Calculated properties

Formula; Case; Theory; Remark; Result
gaseous C6F6⁻; doublet, anion of: hexafluorobenzene; ωB97X-D3(BJ); -; "length of the shortest C-F bond 1.369 angstrom; max. C-F bond distance 1.390 angstrom; shortest bond distance r(C–C) 1.364 angstrom; max. bond length d(C-C) 1.404 angstrom"
gaseous C2F5CH2OH; name: 2,2,3,3,3-pentafluoro-1-propanol; ωB97X-D3(BJ); -; "length of the shortest C-F bond 1.332 angstrom; max. C-F bond distance 1.362 angstrom"
gaseous 2-C5F8; name: octafluoro-2-pentyne; ωB97X-D3(BJ); -; "length of the shortest C-F bond 1.340 angstrom; max. C-F bond distance 1.353 angstrom; shortest bond distance r(C–C) 1.203 angstrom; max. bond length d(C-C) 1.559 angstrom"
gaseous CF3CH2CHF2⁺; doublet, cation of: 1,1,1,3,3-pentafluoropropane; ωB97X-D3(BJ); the ion is at best metastable; "length of the shortest C-F bond 1.278 angstrom; max. C-F bond distance 1.333 angstrom; length of the shortest C-H bond 1.090 angstrom; max. C-H bond distance 1.104 angstrom; shortest bond distance r(C–C) 1.528 angstrom; max. bond length d(C-C) 1.896 angstrom"
gaseous CF3CHFCHF2; name: 1,1,1,2,3,3-hexafluoropropane; ωB97X-D3(BJ); -; "length of the shortest C-F bond 1.342 angstrom; max. C-F bond distance 1.373 angstrom; carbon–hydrogen bond length 1.094 angstrom; shortest bond distance r(C–C) 1.528 angstrom; max. bond length d(C-C) 1.533 angstrom"
gaseous C3F8; name: octafluoropropane; ωB97X-D3(BJ); -; "length of the shortest C-F bond 1.332 angstrom; max. C-F bond distance 1.344 angstrom; distance between bonded carbon atoms 1.555 angstrom"
gaseous CF3OCHF2⁺; doublet, cation of: difluoromethyl trifluoromethyl ether; ωB97X-D3(BJ); the ion is at best metastable; "length of the shortest C-F bond 1.286 angstrom; max. C-F bond distance 1.306 angstrom; carbon–hydrogen bond length 1.145 angstrom; length of the shortest C-O bond 1.407 angstrom; max. C-O bond distance 1.598 angstrom"
gaseous (CF3)2CO; name: hexafluoroacetone; ωB97X-D3(BJ); -; "length of the shortest C-F bond 1.325 angstrom; max. C-F bond distance 1.337 angstrom; distance between bonded carbon atoms 1.555 angstrom; carbon–oxygen bond length 1.188 angstrom"
gaseous C2F3Br⁻; doublet, anion of: bromotrifluoroethylene; ωB97X-D3(BJ); -; "length of the shortest C-F bond 1.338 angstrom; max. C-F bond distance 1.357 angstrom; separation between the carbon atoms 1.317 angstrom; carbon–bromine bond length 2.563 angstrom"
gaseous n-C3F7I⁻; doublet, anion of: heptafluoro-1-iodopropane; ωB97X-D3(BJ); -; "length of the shortest C-F bond 1.338 angstrom; max. C-F bond distance 1.357 angstrom; shortest bond distance r(C–C) 1.524 angstrom; max. bond length d(C-C) 1.558 angstrom; carbon–iodine bond length 2.818 angstrom"
gaseous 1,3,5-C6H3F3⁺; doublet, cation of: 1,3,5-trifluorobenzene; ωB97X-D3(BJ); -; "length of the shortest C-F bond 1.292 angstrom; max. C-F bond distance 1.308 angstrom; shortest bond distance r(C–C) 1.359 angstrom; max. bond length d(C-C) 1.429 angstrom; carbon–hydrogen bond length 1.083 angstrom"
gaseous CF3COF⁺; doublet, cation of: trifluoroacetyl fluoride; ωB97X-D3(BJ); -; "length of the shortest C-F bond 1.263 angstrom; max. C-F bond distance 1.282 angstrom; separation between the carbon atoms 1.976 angstrom; carbon–oxygen bond length 1.155 angstrom"
gaseous CF3CF2CHF2; name: 1,1,1,2,2,3,3-heptafluoropropane; ωB97X-D3(BJ); -; "length of the shortest C-F bond 1.330 angstrom; max. C-F bond distance 1.351 angstrom; carbon–hydrogen bond length 1.093 angstrom; shortest bond distance r(C–C) 1.542 angstrom; max. bond length d(C-C) 1.551 angstrom"
gaseous C3F6⁻; doublet, anion of: hexafluoropropene; ωB97X-D3(BJ); -; "length of the shortest C-F bond 1.351 angstrom; max. C-F bond distance 1.406 angstrom; shortest bond distance r(C–C) 1.444 angstrom; max. bond length d(C-C) 1.474 angstrom"
gaseous c-C5F8; name: octafluorocyclopentene; ωB97X-D3(BJ); -; "length of the shortest C-F bond 1.319 angstrom; max. C-F bond distance 1.348 angstrom; shortest bond distance r(C–C) 1.335 angstrom; max. bond length d(C-C) 1.566 angstrom"
gaseous C3F6; name: hexafluoropropene; ωB97X-D3(BJ); -; "length of the shortest C-F bond 1.311 angstrom; max. C-F bond distance 1.342 angstrom; shortest bond distance r(C–C) 1.326 angstrom; max. bond length d(C-C) 1.503 angstrom"